DFT results

We ran r2SCAN+rVV10 with HSE06 band edges on Fd-3m MgCu2(100) on Fm-3m NaF(100) (remark: this method failed a lab check: a barrier's change between two metals on one substrate) and found that its n-SBH is 2.23 eV and its p-SBH is 6.61 eV.
We ran r2SCAN+rVV10 with HSE06 band edges on cubic MgAl$_2$O$_4$(100)/cubic CoAl$_2$O$_4$(100), coincidence cell 2 and found that its valence-band edge of MgAl$_2$O$_4$ above that of CoAl$_2$O$_4$ is -1.80 eV and its conduction-band edge of MgAl$_2$O$_4$ above that of CoAl$_2$O$_4$ is 0.382 eV.
We ran r2SCAN+rVV10 on diboron tetrafluoride (P2$_1$/c) and found that its magnetic moment per atom is 0.00 μ_B/atom.
When orthorhombic CuSe$_2$(010)/cubic BaF$_2$(110), coincidence cell 2 is calculated with r2SCAN+rVV10 with HSE06 band edges (remark: this method failed a lab check: a barrier's change between two metals on one substrate), the n-SBH is 5.47 eV and the p-SBH is 3.37 eV.
We ran r2SCAN+rVV10 with HSE06 band edges on cubic KCl(100)/tetragonal NaMgAs(001) and found that its valence-band edge of KCl above that of NaMgAs is -3.80 eV and its conduction-band edge of KCl above that of NaMgAs is 1.03 eV.
When the NaTa$_{0.5}$Sb$_{0.5}$O$_3$–PbTiO$_3$ heterointerface (substrate: NdGaO$_3$(001)) is calculated with a dielectric-dependent hybrid + SOC (remark: this method failed a lab check: barrier for electrons), the conduction-band edge of PbTiO$_3$ above that of NaTa$_{0.5}$Sb$_{0.5}$O$_3$ is -1.19 eV.
When P42/mnm GeO2(110) on P63/mmc AgCoO2(10-10) is calculated with r2SCAN+rVV10, the work of separation per unit area is 0.484 J/m^2, the minimum interfacial distance is 2.54 angstrom and the interface dipole (ID) is 0.466 eV.
When t-HfO$_2$(100)/orthorhombic GeAsSe(001), coincidence cell 2 is calculated with r2SCAN+rVV10 with HSE06 band edges, the valence-band edge of HfO$_2$ above that of GeAsSe is -1.17 eV and the conduction-band edge of HfO$_2$ above that of GeAsSe is 2.85 eV.
We ran r2SCAN+rVV10 with HSE06 band edges on cubic SrF$_2$(110)/ilmenite-type CaSnO$_3$(10-14) and found that its valence-band edge of SrF$_2$ above that of CaSnO$_3$ is -2.17 eV and its conduction-band edge of SrF$_2$ above that of CaSnO$_3$ is 2.09 eV.
When Fm-3m MgO(100) on R-3m GaGeTe(0001) is calculated with r2SCAN+rVV10 with HSE06 band edges, the valence-band edge of MgO above that of GaGeTe is -1.59 eV and the conduction-band edge of MgO above that of GaGeTe is 4.30 eV.
We ran r2SCAN on Hf$_5$Al$_3$N (P6$_3$/mcm) and found that its shear elastic modulus is 91 GPa and its elastic modulus is 224 GPa.
We ran r2SCAN+rVV10 on trigonal SiO$_2$(10-10) on top of orthorhombic SrCO$_3$(101) and found that its work of separation per unit area is 1.85 J/m^2, its minimum interfacial distance is 1.70 angstrom and its interface dipole (ID) is 3.54 eV.
When yttrium oxide (R-3c) is calculated with r2SCAN, the magnetic moment per atom is 0.00 μ_B/atom.
We ran HSE06 + SOC on the ZnSe–MgS$_{0.8125}$Se$_{0.1875}$ heterointerface (substrate: GaAs(110)) and found that its conduction-band edge of MgS$_{0.8125}$Se$_{0.1875}$ above that of ZnSe is 0.538 eV, its valence-band edge of ZnSe above that of MgS$_{0.8125}$Se$_{0.1875}$ is 1.26 eV, its calculated band gap of ZnSe is 2.32 eV and its calculated band gap of MgS$_{0.8125}$Se$_{0.1875}$ is 4.12 eV.
When SiO$_2$(101) [P4$_1$2$_1$2]/tetragonal Sr$_4$As$_2$O(101), coincidence cell 2 is calculated with r2SCAN+rVV10 with HSE06 band edges, the valence-band edge of SiO$_2$ above that of Sr$_4$As$_2$O is -5.14 eV and the conduction-band edge of SiO$_2$ above that of Sr$_4$As$_2$O is 0.665 eV.
When tetragonal Ba$_2$OTe(001)/B2 TlCl(110) is calculated with r2SCAN+rVV10 with HSE06 band edges, the valence-band edge of Ba$_2$OTe above that of TlCl is 0.973 eV and the conduction-band edge of Ba$_2$OTe above that of TlCl is 1.12 eV.
When hexagonal Ti$_2$AlC(0001) on top of trigonal MgO$_2$H$_2$(0001) is calculated with r2SCAN+rVV10 (remark: this method failed a lab check: work of separation), the work of separation per unit area is 3.15 J/m^2.
As measured, the interface of GaN with HfO2 has a valence band offset of 0.5 eV (GaN's edge is the higher, ALD HfO2, XPS) and a conduction band offset of 1.5 eV (HfO2's edge is the higher, ALD film, XPS). We ran r2SCAN+rVV10 with HSE06 band edges on t-HfO$_2$(101)/hexagonal GaN(10-10), coincidence cell 2 and found that its valence-band edge of HfO$_2$ above that of GaN is -2.30 eV and its conduction-band edge of HfO$_2$ above that of GaN is 0.801 eV.
When face-centered cubic Pd(111) on top of cubic MgAu(100), coincidence cell 4 is calculated with r2SCAN+rVV10, the work of separation per unit area is 3.31 J/m^2, the minimum interfacial distance is 2.53 angstrom and the work function of Pd minus that of MgAu is 1.89 eV.
We ran HSE06 + SOC on In0.625Ga0.375As/In0.4375Al0.5Ga0.0625As0.75Sb0.25 on InP(001) and found that its conduction-band edge of In$_{0.4375}$Al$_{0.5}$Ga$_{0.0625}$As$_{0.75}$Sb$_{0.25}$ above that of In$_{0.625}$Ga$_{0.375}$As is 0.694 eV, its valence-band edge of In$_{0.625}$Ga$_{0.375}$As above that of In$_{0.4375}$Al$_{0.5}$Ga$_{0.0625}$As$_{0.75}$Sb$_{0.25}$ is -0.0580 eV, its calculated band gap of In$_{0.625}$Ga$_{0.375}$As is 0.536 eV and its calculated band gap of In$_{0.4375}$Al$_{0.5}$Ga$_{0.0625}$As$_{0.75}$Sb$_{0.25}$ is 1.17 eV.
We ran r2SCAN+rVV10 on fcc Cu(110) on top of trigonal GeO$_2$(10-11) (remark: this method failed a lab check: work of separation) and found that its work of separation per unit area is 1.64 J/m^2.
We ran r2SCAN+rVV10 on Fm-3m Ir(111) on I-42m NiSi3P4(102) (remark: this method failed a lab check: work of separation) and found that its work of separation per unit area is 3.32 J/m^2.
When hexagonal Co(0001) on top of trigonal GaPO$_4$(0001) is calculated with r2SCAN+rVV10, the minimum interfacial distance is 1.98 angstrom and the interface dipole (ID) is -1.11 eV.
We ran r2SCAN+rVV10 with HSE06 band edges on Im-3m K(100) on Pm-3m KMgF3(100) (remark: this method failed a lab check: a barrier's change between two metals on one substrate) and found that its n-SBH is 1.72 eV and its p-SBH is 8.07 eV.